Ga5SbAs6 in Pmm2; PET-OMAD-S (machine-learned potential); lowest optical phonon at the zone centre (negative if imaginary): 35.38 cm⁻¹
AlInGa2O6 in P-3m1; SevenNet-l3i5 (machine-learned potential); lowest optical phonon at the zone centre (negative if imaginary): 93.91 cm⁻¹
WMoS4 in P-6m2, +3.6% uniaxial strain along [0001], other dimensions held; PBE+D3(BJ); lowest optical phonon at the zone centre (negative if imaginary): 24.63 cm⁻¹; mean electronic relative permittivity: 11.45
NbW5IrPt in Pmm2; PET-OMat-S (machine-learned potential); lowest optical phonon at the zone centre (negative if imaginary): 75.14 cm⁻¹
YRu3SnSi in P-6m2; PET-OMat-S (machine-learned potential); lowest optical phonon at the zone centre (negative if imaginary): -44.38 cm⁻¹
MgH4ZnO4 in P2/m; PBE+D3(BJ); lowest optical phonon at the zone centre (negative if imaginary): 147.6 cm⁻¹; mean electronic relative permittivity: 2.994; long-wavelength refractive index (mean over directions): 1.730
NiBr2, sheet; PBEsol+U; lowest optical phonon at the zone centre (negative if imaginary): 102.3 cm⁻¹
ZrPtS4, sheet; SevenNet-0 (machine-learned potential); lowest optical phonon at the zone centre (negative if imaginary): 39.36 cm⁻¹
GaTe in R3m; PBE+D3(BJ); lowest optical phonon at the zone centre (negative if imaginary): 44.57 cm⁻¹
TlBiSe2 in R-3m, on the lattice of TlBiS2; LDA; lowest optical phonon at the zone centre (negative if imaginary): 66.66 cm⁻¹
NbAlN2 in P-3m1, (0001) in-plane biaxial strain of -2.4%; MACE-MPA-0 (machine-learned potential); lowest optical phonon at the zone centre (negative if imaginary): 153.7 cm⁻¹
MoTe2, sheet, both in-plane lattice constants changed by +1.2%; LDA; lowest optical phonon at the zone centre (negative if imaginary): 118.9 cm⁻¹